Calculated properties

## HfTaNb (space group P3m1), (11-20) surface, 11.7 Å film
PBEsol results
work function φ: 4.63 eV

## Ta2BP (space group P63/mmc, #194), (11-20)-oriented surface, film thickness 8.3 Å
r2SCAN results
work function φ: 4.26 eV

## Hf2RuSi2 (space group P4/mbm), (100) surface, 9.4 Å film
HSE06 results
work function φ: 4.17 eV

## Ba2MnO4 (space group I4/mmm, #139), (100)-oriented surface, film thickness 9.8 Å
r2SCAN results
remark: not the ground state
work function φ: 3.52 eV

## VMo2 (space group Cmcm, #63), (010)-oriented surface, film thickness 6.5 Å
vdW-DF2 results
work function φ: 4.87 eV

## Ti5Ru4Zn (space group P4/mmm, #123), (110)-oriented surface, film thickness 8.6 Å
HSE06 results
work function φ: 4.59 eV

## Ga (space group Cmcm), (010) surface, 8.0 Å film
r2SCAN results
work function φ: 4.48 eV
expt.: Ga (Cmce): work function = 4.25 eV

## Pt2PdIn4 (space group R-3m, #166), (10-11)-oriented surface, film thickness 7.2 Å
HISS results
work function φ: 4.29 eV

## YZr2Ga (space group Cmcm), (010) surface, 10.3 Å film
HSE06 results
work function φ: 3.08 eV

## Sc3Te2Se2 (space group C2/m, #12), (110)-oriented surface, film thickness 3.7 Å
PBEsol results
work function φ: 4.19 eV

## Sr2Pd2Ga (space group Fdd2, #43), (100)-oriented surface, film thickness 10.1 Å
r2SCAN results
work function φ: 2.92 eV

## VWMoRu (space group F-43m, #216), (110)-oriented surface, film thickness 4.3 Å
HSE06 results
work function φ: 4.53 eV

## Ba2Sr6Au (space group Fm-3m), (111) surface, 21.1 Å film
WC results
work function φ: 2.54 eV

## V2MoS6 (space group C2/m), sheet, 2 layers
r2SCAN results
work function φ: 5.81 eV

## Y2CuSe (space group Cmcm, #63), (100)-oriented surface, film thickness 11.6 Å
vdW-DF3-opt1 results
work function φ: 3.10 eV

## Ca4Al2N (space group I41/amd, #141), (110)-oriented surface, film thickness 8.5 Å
LDA results
work function φ: 2.71 eV